{"compound": "zincblende SnSb", "method": "GGA-PBEsol", "remark": "doubtful", "E − E(P6/mmm) [meV atom⁻¹]": 201.4}
{"compound": "WS3", "space_group": "Pm-3m", "method": "GGA-PBEsol", "remark": "doubtful", "E − E(P6/mmm) [meV atom⁻¹]": 34.75}
{"compound": "hcp Nb", "method": "PET-OMat-S (machine-learned potential)", "E − E(P6/mmm) [meV atom⁻¹]": 68.27}
{"compound": "hcp Ti", "method": "SevenNet-l3i5 (machine-learned potential)", "E − E(P6/mmm) [meV atom⁻¹]": -27.78}
{"compound": "Hg", "space_group": "I4/mmm, tetragonal", "method": "r²SCAN", "remark": "doubtful: it includes the strain energy of another functional's geometry", "E − E(P6/mmm) [meV atom⁻¹]": -2.55}
{"compound": "lanthanum zinc silicide (LaZn3Si2)", "space_group": "P6/mmm, hexagonal", "system": "initial space group P63/mcm", "method": "rev-vdW-DF2", "remark": "doubtful: it includes the strain energy of another functional's geometry", "E − E(P6/mmm) [meV atom⁻¹]": 4.42}
{"compound": "lanthanum ruthenium silicide (LaRu3Si2)", "space_group": "P6/mmm, hexagonal", "system": "initial space group P63/m", "method": "PW91", "remark": "doubtful: it includes the strain energy of another functional's geometry", "E − E(P6/mmm) [meV atom⁻¹]": 1.14}